First-principles data

Within harmonic transition-state theory on r²SCAN+rVV10//rev-vdW-DF2, the reaction CHC(O)CO* → CHCO* + CO* on Ir(100) (remark: the same calculation in rev-vdW-DF2 missed its lab check on barriers) is found to have a log10 k_fwd (s⁻¹) at 200 °C of 12.7, a log10 k_fwd (s⁻¹) at 300 °C of 12.8, a log10 k_fwd (s⁻¹) at 400 °C of 12.8 and a lg(k_rev/s⁻¹) at 300 °C, site-normalised, unit coverages of -1.8. the elementary step CH3CH2I* → C2H5* + I* on EtCp-covered Mo(110) (2.3 EtCp nm⁻²) (1.75 nm² surface supercell) was studied in harmonic transition-state theory on rev-vdW-DF2 (remark: this method missed its lab check on clean surfaces' barriers; the barrier may be too high, as the path starts above the reactants' lowest state; the barrier may be too low, as DFT didn't follow the whole path), where its log10 k_fwd (s⁻¹) at 200 °C equals 9.4, its log10 k_fwd (s⁻¹) at 300 °C equals 10.0, its log10 k_fwd (s⁻¹) at 400 °C equals 10.5 and its lg(k_rev/s⁻¹) at 300 °C, site-normalised, unit coverages equals -5.8. Within harmonic transition-state theory on RPBE//rev-vdW-DF2, the reaction C2H5* → CH3* + CH2* on Mo/Si-terminated tetragonal MoSi2(110) is found to have a log10 k_fwd (s⁻¹) at 200 °C of -3.3, a log10 k_fwd (s⁻¹) at 300 °C of -0.4, a log10 k_fwd (s⁻¹) at 400 °C of 1.6 and a lg(k_rev/s⁻¹) at 300 °C, site-normalised, unit coverages of 0.6. the reaction Rh(CH2CHCH2)(CO)2* → Rh(CH2CHCH)(CO)2* + H* on Rh(100) was studied in harmonic transition-state theory on RPBE//rev-vdW-DF2 (remark: it probably has a faster way to split), where its log10 k_fwd (s⁻¹) at 200 °C equals 10.1, its log10 k_fwd (s⁻¹) at 300 °C equals 10.6, its log10 k_fwd (s⁻¹) at 400 °C equals 11.0, its lg(k_rev/s⁻¹) at 300 °C, site-normalised, unit coverages equals 7.8 and its log10 of the reactive uptake coefficient per gas-surface collision at T = 300 °C equals 0.0.